{"compound": "RaSr₂F₆", "space_group": "I4/mmm, No. 139", "system": "(100) face, film 6.3 angstroms in thickness", "method": "DFT (r2SCAN)", "E_vac − E_VBM [eV]": 6.46}
{"compound": "HfNbTaTiC4", "space_group": "P-1", "method": "TM", "DOS within ~0.4 eV of EF [states/eV per atom]": 0.290}
{"compound": "Cu2Ag4ZnO8", "space_group": "I4/mmm", "method": "GAM", "remark": "doubtful: the cell and its end members may not have kept one structure", "excess enthalpy over a mechanical mixture of Fm3̄m Cu₆ZnO₈ and Fm3̄m Ag₆ZnO₈ [meV/atom]": 1.509}
{"compound": "Ba₂HgS₃", "space_group": "Pnma, No. 62", "system": "substitutional Sb on the S site (site 1 of 3), substituted fraction x = 1/24", "method": "DFT (r2SCAN)", "total spin moment ms of the cell [μ_B]": 1, "largest on-site spin moment [μ_B]": 0.365}
{"compound": "InAl₅SbAs₅", "space_group": "Pm, No. 6", "method": "DFT (r2SCAN)", "ΔHf [eV/atom]": -0.50}
{"compound": "V₄Ru₄Ir₅", "space_group": "I4/m, No. 87", "method": "HSE12s", "DOS within ~0.4 eV of EF [states/eV per atom]": 0.586}
{"compound": "gallium(II) oxide", "space_group": "Immm, No. 71", "system": "(010) face, film 4.0 angstroms in thickness", "method": "DFT (r2SCAN)", "surface energy σ [J m-2]": 0.50}
{"compound": "CaNi₂O₅", "space_group": "Pmmn, No. 59", "system": "substitutional Cu on the Ni site, substituted fraction x = 1/8", "method": "HISS", "DOS within ~0.4 eV of EF [states/eV per atom]": 0.000, "total spin moment ms of the cell [μ_B]": 7, "largest on-site spin moment [μ_B]": 0.860}
{"compound": "LiHFeAsO₅", "space_group": "P1̄, No. 2", "system": "substitutional N on the O site (site 4 of 5), substituted fraction x = 1/20", "method": "DFT (PBEsol)", "remark": "not the ground state", "largest on-site spin moment [μ_B]": 3.951}
{"compound": "Ni5GeAs2", "space_group": "Immm", "method": "HISS", "DOS within ~0.2 eV of EF [states/eV per atom]": 0.360}
{"compound": "Ga₂SnTe", "space_group": "I4̄2d, No. 122", "system": "(110) face, film 6.5 angstroms in thickness", "method": "DFT (r2SCAN)", "surface energy σ [J m-2]": 0.52}
{"compound": "Li₂MgCdBi₂", "space_group": "P4̄m2, No. 115", "system": "substitutional Ag on the Mg site, substituted fraction x = 1/4", "method": "DFT (r2SCAN)", "cell length a [Å]": 4.809, "c-axis length [Å]": 6.803, "⟨dNN⟩ (dopant site, 4-fold coordination) [Å]": 2.921, "relative change in mean atomic volume [%]": -0.651}
{"compound": "Ir₃Co₄", "space_group": "R3m, No. 160", "system": "substitutional Ru on the Co site (site 3 of 4), with 25% ruthenium", "method": "DFT (PBEsol)", "DOS within ~0.4 eV of EF [states/eV per atom]": 1.199, "spin polarization near EF [%]": -19.37, "total spin moment ms of the cell [μ_B]": 4.751, "largest on-site spin moment [μ_B]": 1.638}
{"compound": "HfSeH₂", "space_group": "R3̄m, No. 166", "system": "2D sheet, 1 ML", "method": "rVV10", "cleavage energy Ecl [J m-2]": 0.43}
{"compound": "CdHg2Zn2Se5", "space_group": "Imm2", "system": "(010) surface, 4.2 Å film", "method": "hybrid DFT (HSE06)", "calculated min. direct gap [eV]": 2.196}
{"compound": "Au₅CuSn₆", "space_group": "P3̄1m, No. 162", "system": "(112̄0) face, film 7.4 angstroms in thickness", "method": "DFT (r2SCAN)", "mean distance to the closest neighbouring atom [Å]": 2.716, "geometric slab thickness excluding atomic radii [Å]": 5.980, "minimum atomic pair distance r_min [Å]": 2.658}